Crystal	Space group	Functional	Result
tetragonal Bi2OS2	P4/nmm	r2SCAN+rVV10	crystal density 7.63 g/cm3; energy above the convex hull of competing phases -5 meV per atom; atomization energy per atom 3.61 eV atom⁻¹
hexagonal IrLaGe	P-6m2	DFT-PBE	magnetic moment per atom 0.00 μ_B/atom
trigonal Mo2TiC2	P-3m1	DFT-PBEsol	atomic volume 11.2 Å3/atom
tetragonal Zn2MgY2	I4/mmm	r2SCAN, for the best-conducting or the mean polarisation	lowest plasmon resonance energy (max-conductivity or avg. polarization) 12.07 eV
Sc2Ta4O2Se11	P-3m1	DFT-HSE06	theoretical band gap Eg 0.00 eV
BaPaP2	Fd-3m	DFT-r2SCAN	crystal density 6.41 g/cm3; atomization energy per atom 5.16 eV atom⁻¹; density of states at the Fermi level 0.86 per eV per atom
CuGaCl4	P-42c	r2SCAN+D4	crystal density 3.18 g/cm3; energy above the convex hull of competing phases -33 meV per atom
rhombohedral Sn6Ba3As4S15	R3m	r2SCAN+rVV10	enthalpy of formation -0.81 eV atom⁻¹
orthorhombic TcTlO4	Pnma	r2SCAN+rVV10	enthalpy of formation -1.46 eV atom⁻¹
orthorhombic NiTiSi	-	r2SCAN+rVV10	width of the photon-energy range with indefinite permittivity 0.00 eV; C* 2; CIELAB lightness 78; color coordinate a* 0.00; CIE b* 2; planar-surface αs 44 %
tetragonal ReBa3N4F	I4/mcm	r2SCAN with independent particles and HSE06's gap, at 589 nm	birefringence at 589 nm (if below the direct band gap) 0.116; refractive index at 589 nm (for photon energies below the direct gap) 2.43
orthorhombic BiBr2F	Immm	a switching path	theoretical polarization switching field 0.0 MV/cm